| Compound | Case | Method | Remark | Result |
|---|---|---|---|---|
| amorphous SiOCN with 11 at.% H (Si40O40N18C10H14 model) | reaction Si-N + NH3 → Si-NH2 + H-N of one molecule with one Si-N bond, at one 1.77 Å bond picked as typical, with the attacked Si bonded to 1 O, 2 N and 1 C, and the leaving N to 3 Si at angles of 107° and 122° to the bond, at the transition state | r2SCAN+rVV10 | the glass is a bond-switching model; leaves out any barrier to the bond's final parting | imaginary vibrational frequency with the remaining glass atoms frozen 1185 cm⁻¹; Si(attacked)–N(leaving) distance 1.99 angstrom; interatomic distance from the attacked Si center to the N of the reacting molecule 1.88 angstrom; d(N_molecule–H_transferred) 1.36 angstrom; N···H distance (leaving atom to transferred atom) 1.22 angstrom |
| SiO2 in non-crystalline form | reaction Si-O + HBr → Si-Br + H-O of one molecule with one Si-O bond, at the TS for cleavage of one typical Si–O bond (length 1.61 Å, Si–O–Si angle 158°, Si center bound to 4 O, departing O to 2 Si) | r2SCAN+rVV10 | a learned potential made the glass | QTAIM charge of the attacked Si center 3.14 e; AIM charge on the departing oxygen atom -1.51 e; Bader charge of the molecule-derived Br -0.65 e; QTAIM charge of the transferred H atom 0.65 e |
| thermal ALD of RuSi using Ru3(CO)12 followed by SiH4 on Ru/Si-terminated CsCl-type RuSi(110) | doses: 10 Pa for 2 s then 100 Pa for 10 s, with 5 s purges | a mean-field microkinetic model on rev-vdW-DF2 (worse than guessing on published processes) | this model missed its lab check; growth from the precursor alone may be false; the model has no sink for the precursor's carbon, so any that stays limits growth; unlimited, CVD-like growth from an endless supply of gas, off the film's composition, with solid SiC favoured | net Ru gain per ALD cycle at a substrate temperature of 100 °C 0.70 atoms/nm²; net Si gain per ALD cycle at a substrate temperature of 100 °C 1.1 atoms/nm² |
| polar orthorhombic (Pca21) HfO2 with Ba on 3.12% of the cation sites and compensating vacancies on 1.56% of the O sites | (111) film at +2% biaxial strain, one quasi-random Hf31BaO63 cell, uniform polarization reversal with the polar and spacer layers swapping roles | r2SCAN+rVV10 | - | VTS per cation 35.55 Å^3; calculated band-gap energy (at the transition state) 4.6 eV |
| Mo(cyclo[CCHCHCHCHCH])(C6H6) adsorbed on Mo(111) | - | rev-vdW-DF2 | this method missed its lab check | formation energy with Mo(s), CH4(g) and H2(g) as reference states 9.43 eV |
| rutile (titanium dioxide) | point defect Ag(Ti), spin-polarized, total moment 0 μB at charge state -1 and 1 μB at charge state -2, not the lowest-energy structure but a metastable one at charge state -2 | HISS | the spin is unsure; a lower electronic state was found; depends on the cell's size; the host also self-traps holes; such values missed their lab check | vertical emission energy for radiative capture of a hole by the defect in charge state -2 0.30 eV; vertical photoionization energy for hole emission from charge state -1 2.78 eV |
| the gas-phase dissociative ionization e⁻ + As(NH2)3 → As(NH2)2⁺ + NH2 + 2 e⁻ | - | CCSD(T)//ωB97X-D3(BJ) | not checked against measurements | 0 K thermochemical limit for the reaction 9.39 eV |
| bare Cu(111) surface | reaction nPrCOOH → C4H7O2* + H* (by O-H scission; nPrCOOH = butanoic acid), simulation cell cross-section 0.88 nm² | r2SCAN+rVV10 | - | Bader charge on the reacting H atom in the transition state 0.07 e |